Simulation summary

| Formula | Space group | System | Method | Iridium isomer shift referenced to metallic iridium [mm/s] |
|---|---|---|---|---|
| Al5IrLa | No. 123 | Mössbauer signal from 193Ir nuclei | r2SCAN meta-GGA | 0.60 |
| IrLa6Ge2 | No. 189 | Mössbauer signal from 193Ir nuclei | r2SCAN meta-GGA | 2.11 |